First-principles data

Crystal	Symmetry	System	Theory	Remark	Smallest-magnitude principal value of the ¹⁷⁷Hf hyperfine tensor [MHz]	¹⁷⁷Hf A-tensor eigenvalue of intermediate magnitude [MHz]	¹⁷⁷Hf HFC principal value Aii (greatest in magnitude) [MHz]
monoclinic hafnia	No. 14	substitutional Ag impurity at the Hf site, charge 0, spin 1/2, about C1 symmetry, nucleus: Hf with 7 O at 2.04 to 2.26 Å, 2.1 Å from the atom with the most spin	HSE	the isotropic part lacks core polarization	-18.4	-19.1	-21.2